DFT results

Task: estimate the r²SCAN + spin-orbit coupling result for conduction electrons in olivine-type Ca₂GeS₄.
Answer: S (900 K, doping 1e+18 cm⁻³) -704 μV K⁻¹, S (900 K, doping 1e+19 cm⁻³) -506 μV K⁻¹, S (900 K, doping 1e+20 cm⁻³) -308 μV K⁻¹ and S (900 K, doping 1e+21 cm⁻³) -119 μV K⁻¹